Computed values

Within r2SCAN-D4//ωB97X-D3(BJ), the product complex of the vapor-phase ligand redistribution CrO2Cl2 + AlI3 → CrO2ClI + AlClI2 (spin singlet) (remark: not checked against measurements) is found to have an enthalpy relative to the separated reactants at 298 K of -119.8 kJ mol⁻¹.
The (O_N–S_N) defect complex in wurtzite aluminum nitride [P63mc, hexagonal] (charge +1, spin 1/2, about C1 symmetry, nucleus: Al with 4 N at 1.88 to 1.91 Å, 3.25 Å from the atom with the most spin) was studied in PBEsol on HSE06 geometries (remark: this charge is never the stable one; the isotropic part lacks core polarization), where its a_iso(²⁷Al) equals 34.4 MHz and its ²⁷Al dipolar hyperfine coupling b (A_∥ = a_iso + 2b) equals 1.37 MHz.
a single Ga interstitial in low-density amorphous SiO2 (averaged over cells with only the lowest-energy site of each counted) was studied in HSE06 on r2SCAN geometries (remark: not checked against measurements; the glass is a bond-switching model), where its double donor level (2+/+) above E_v equals 0.28 eV and its donor level (+/0) above E_v equals 5.64 eV.
Within r2SCAN meta-GGA, Ga on Hf's site next to a vacancy of O in HfZrO4 [Pc] (polar orthorhombic phase, Hf and Zr in alternate (001) planes, charge -3, on the O site with 2 Hf at 2.04 to 2.14 Å and 1 Zr at 2.17 Å, atom: Hf with 6 O at 2.06 to 2.40 Å and 1 Ga at 2.81 Å, 2.1 Å from the defect) is found to have a QTAIM atomic charge of Hf in the ground state of 2.40 e and a Bader charge difference Δq of Hf (defective minus pristine crystal) of -0.27 e.
The (F_O–N_O) defect complex in theta-aluminum oxide (q = +1, S = 1/2, 3-fold and 3-fold coordinated O sites with mean Al–O distances of 1.83 and 1.79 Å, approximate C1 symmetry) was studied in PBEsol on HSE06 geometries, where its spin population summed over all Al atoms equals 0.01 electrons, its spin population summed over all F atoms equals 0.00 electrons, its spin population summed over all N atoms equals 0.78 electrons and its spin population summed over all O atoms equals 0.21 electrons.
The reaction O-SiCl3* + H2O2 → O-SiCl2(OOH)* + HCl (co-reactant's ligand exchange; following O-H* + SiCl4 → O-SiCl3* + HCl; the grafted Si is bonded to one O of the surface) on OH-terminated α-cristobalite SiO2(101) with 4.9 OH nm⁻² as single silanols (1.63 nm² supercell) was studied in HSE06-D3(BJ)//r2SCAN+rVV10, where its position of the reacted slab's lowest empty electronic state relative to E_vac after release of any product gas equals -1.56 eV.
The reaction Al* + F* + SiI4(g) → AlI* + SiFI3(g) at a top Al atom (originally bonded to 6 F) on α-AlF3(01-12) at its sixfold site (1.92 nm² cell) was studied in HSE06-D3(BJ)//r2SCAN+rVV10 (remark: not checked against measurements), where its energy of reaction for ligand uptake equals -0.06 eV.
Within DD-PBE0 on HSE06 geometries, Tc on In's site in bixbyite In2O3 [Ia-3] (charge +2, spin 1, on the In site with 6 O at a mean 2.19 Å, about C2 symmetry, nucleus: In with 6 O at 2.12 to 2.31 Å, 3.38 Å from the atom with the most spin, mean of 2 alike) (remark: the isotropic part lacks core polarization) is found to have an isotropic hyperfine coupling constant a_iso for ¹¹⁵In of 65.9 MHz and an anisotropic ¹¹⁵In hyperfine interaction constant b (A∥ = a + 2b) of 2.83 MHz.
Within DFT (PBEsol), the band of the C-H stretch of CH3 bonded to N (the lower in wavenumber of 2 such; one mode per cell) at the reacting site after the step SiMe3(NMe2) → SiMe3* + NMe2* on Ru(0001) with a (2×2) O adlayer at quarter-monolayer coverage in hcp hollows (cell area 1.0 nm²) (remark: such values missed their lab check in r2SCAN+rVV10; the product may have lower forms) is found to have a harmonic wavenumber of 2386 1/cm.
an adsorbed Co monomer on a pseudomorphic Mo double layer on Ta(110) was studied in transition-state theory on RPBE with r2SCAN+rVV10's prefactor (remark: not checked against measurements; the added element's arrangement is assumed), where its site-to-site jump frequency per path along the easiest direction at 25 °C equals 210000 s⁻¹, its site-to-site jump frequency per path along the easiest direction at 100 °C equals 5.4e+06 s⁻¹, its site-to-site jump frequency per path along the easiest direction at 250 °C equals 2.2e+08 s⁻¹ and its site-to-site jump frequency per path along the easiest direction at 400 °C equals 1.7e+09 s⁻¹.
Within r2SCAN meta-GGA, a Ga atom (bonded to 4 O; 3.03 Å from the defect) at interstitial H (charge -1; as a hydroxyl; nearest metals Ga at 2.4 Å, Zn at 2.4 Å, Zn at 2.5 Å, Ga at 3.0 Å and Ga at 3.4 Å) in a-GaZnO (Ga:Zn = 2:1) (remark: not checked against measurements; a learned potential made the glass; metals trap two of the electrons; includes a lasting rearrangement of the glass; without the cell's charged background, about 0.2 eV higher per unit of positive charge; with the core hole its sign may differ) is found to have a ΔE_B(Ga 1s, initial state) with respect to the pristine-film Ga average of 0.09 eV and an initial-state ΔBE(Ga 1s) vs. the same atom without the defect of 0.12 eV.
Within optB88-vdW//rev-vdW-DF2, CH3CHI on acac-precovered Ir(111) (3.1 acac/nm²) (1.61 nm² cell, acac: acetylacetonate) (remark: the same calculation in rev-vdW-DF2 missed its lab check on clean surfaces; the layer rearranges into a higher form than its reference, and a lower one may exist; the layer has a lower arrangement that the search missed; the search may have missed a lower arrangement of the layer) is found to have a formation energy taking CH4(g), HI(g) and H2(g) as reference states of 1.97 eV.
Within HSE06 hybrid DFT, a Ge3≡Ge• dangling bond near the SiO2/Ge(001) interface (1.1 Å into the Ge from interface 2, total charge 0, reaction: Ge• + H2O → Ge-OH + H) (remark: one path at one site in one model; the released atom ends up bonded, not free; a higher saddle may be missing; not checked against measurements) is found to have an E_TS − E(DB⁰) − E(H2O, gas) of 1.53 eV.
Within r2SCAN+rVV10, the reaction Si-Si + H2 → Si-H + H-Si of one molecule with one Si-Si bond in x = 1.75 composition of a-SiOₓ modeled by Si40O70 (at one 2.33 Å bond picked for a low transition state and as typical, with the attacked Si bonded to 3 O and 1 Si, and the leaving Si to 2 O and 2 Si at angles of 103°, 113° and 114° to the bond) (remark: the glass is a bond-switching model; other bonds change too) is found to have a ZPE(TS) − ZPE(free gas) − ZPE(empty glass) of 0.13 eV.
Within harmonic transition-state theory on optB88-vdW//rev-vdW-DF2, cyclo[C(CH2CH3)CH2CH2CH2CH]_ads → cyclo[C(CH2CH3)CH2CH2CHCH]_ads + H_ads at the rhodium (100) surface (remark: the same calculation in rev-vdW-DF2 missed its lab check on barriers) is found to have a log₁₀ of the forward rate constant k_f (s⁻¹) at 200 °C of 10.5, a log₁₀ of the forward rate constant k_f (s⁻¹) at 300 °C of 11.0, a log₁₀ of the forward rate constant k_f (s⁻¹) at 400 °C of 11.3, a log10(k_rev/s⁻¹) at 300 °C, per site at unit coverages of 6.5 and a log10 γ at 300 °C, γ = reaction probability per gas-surface collision of 0.0.
An O atom (bonded to 2 Ga and 1 Zn; 2.94 Å from the defect) at interstitial H (charge -1; as H on metal; nearest metals Ga at 1.5 Å, Zn at 2.0 Å, Ga at 3.0 Å, Ga at 3.3 Å and Ga at 3.3 Å) in a-GaZnO (Ga:Zn = 5:1) was studied in r2SCAN meta-GGA (remark: not checked against measurements; a learned potential made the glass; usually not the lowest form at this charge; includes a lasting rearrangement of the glass; without the cell's charged background, about 0.2 eV higher per unit of positive charge; with the core hole its sign may differ), where its ΔE_B(O 1s, initial state) with respect to the pristine-film O average equals -0.15 eV and its initial-state ΔBE(O 1s) vs. the same atom without the defect equals 0.13 eV.
The etch step SOCl2(g) → Cl (on 1 Mg) + SOCl (on 2 Mg and 1 O), with the surface's Mg-O parted (SOCl2 breaking its S-Cl bond) on clean (100) facet of MgO (1.41 nm² surface cell) was studied in HSE06-D3(BJ)//r2SCAN+rVV10 (remark: not checked against measurements; a lower path may exist), where its activation energy from the adsorbed state equals 0.75 eV, its transition-state energy minus the sum of the isolated reactant energies equals -0.15 eV, its backward barrier equals 1.59 eV and its overall E_a (max. rise from any state to a later state) equals 0.75 eV.
An O atom (neighbours In at 2.00 Å (which has 5 O), In at 2.07 Å (6 O), In at 2.09 Å (5 O)) in low-density non-crystalline InGaZnO4 (mass density 4.75 g/cm³) (pristine structure from quench run 5, 1 eV line broadening, absolute energy scale set by the measured peak of ZnO) was studied in LAK with a full core hole on r2SCAN geometries (remark: not checked against measurements; a learned potential made the glass), where its σ_peak (O K-edge absorption, 1st of 2 peaks) equals 0.89 Mb and its absolute height of the 2nd of 2 peaks in the oxygen K-edge absorption spectrum equals 0.63 Mb.
Within r2SCAN on r2SCAN+rVV10 geometries, an O atom (in C4H10AlO; bonded to C and Al, and to Si of the surface) of reacted AlMe2(OiPr) (split into C4H10AlO (on Ge and Si) and CH3 (on Si)) on buckled-dimer Si0.5Ge0.5(100)p(2×2) surface without adsorbates (coverage = 0.82/nm2) (remark: one random arrangement of the alloy; other products may be lower) is found to have a Q_Bader of O (ground state) of -1.48 e, a Bader charge on core-ionised O, counting the hole's positive charge of -0.90 e and a gain in QTAIM electron population of the adsorbate due to the core hole (exaggerates the charge transfer) of 0.28.
Within r2SCAN meta-GGA, Mn on N's site in Nb2N [P-31m] (the lowest of the inequivalent sites, rich limits set by the pure elements or spontaneous vacancies, ignoring other compounds) (remark: not checked against measurements) is found to have a Mn impurity formation energy in the Nb-rich limit, referenced to bulk Mn of 3.56 eV and a Mn impurity formation energy in the N-rich limit, referenced to bulk Mn of 6.71 eV.
the gas-phase ligand-exchange reaction RuHCl3 + SiH4 → RuH2Cl2 + SiH3Cl was studied in ωB97X-D3(BJ), where its Ru–H internuclear separation for the new bond in the first-listed product equals 1.54 Å, its Mayer bond order between the newly bonded Ru and H atoms in the first product equals 0.95, its Ru Hirshfeld charge (first product) equals 0.44 e, its length of the new silicon–chlorine bond in the second reaction product equals 2.05 Å, its Si–Cl Mayer bond order in the second product (new bond) equals 1.13 and its Hirshfeld (stockholder) charge on the second product's Si atom equals 0.34 e.
Within harmonic transition-state theory on r2SCAN+rVV10//rev-vdW-DF2, the reaction MoO2(acac)2* → MoO2(CH3C(O)CC(CH3)O)(acac)* + H* on Mo(110) precovered with 5.7 CH3 per nm² (1.75 nm² cell, acac: acetylacetonate) (remark: the same calculation in rev-vdW-DF2 missed its lab check on clean surfaces' barriers; may be too fast, as any rise to the separated fragments isn't counted) is found to have a log₁₀ of the forward rate constant k_f (s⁻¹) at 200 °C of 7.7, a log₁₀ of the forward rate constant k_f (s⁻¹) at 300 °C of 8.7, a log₁₀ of the forward rate constant k_f (s⁻¹) at 400 °C of 9.4 and a log₁₀ of the reaction probability per gas-surface collision at 300 °C, without blocking by the layer of 0.0.
Within r2SCAN with HSE06 band edges, Sb on Al's site in InAlP2 [P-4m2] (with the pure elements as reservoirs) (remark: not checked against measurements) is found to have a formation energy for E_F in the middle of the band gap of 3.14 eV and a ground-state defect charge for E_F − E_V = E_g/2 of 1 e.
Within r2SCAN meta-GGA, Zn on Hf's site near the interface of amorphous HfO2 on amorphous In3GaZn2O8 (2.0 Å into the amorphous HfO2 from interface 1, at a site bonded to 8 O) (remark: one site in one model; a metastable level in HSE06; involves a charge at which the stack's own anions bond to each other; not converged with the cell's size; the same calculation in HSE06 missed its lab check) is found to have a +2/+1 trap level above the valence band edge of amorphous In3GaZn2O8 of 0.63 eV.